{"compound": "C8H19N2O2PS2", "space_group": "P-1", "method": "r2SCAN+rVV10 shifted to the HSE06 gap", "real part of the refractive index at 589 nm with the electric field 6° off the a axis": 1.63, "n (λ = 589 nm, E at 35° to b)": 1.71, "n(589 nm) at 24° from c": 1.79}
{"compound": "monoclinic Rb5AuH4", "space_group": "C2/m", "method": "r2SCAN+rVV10 shifted to the HSE06 gap", "n(589 nm) at 10° from c": 1.87, "n(589 nm) nearly ⊥ bc": 1.87, "refractive index nb at 589 nm": 1.90}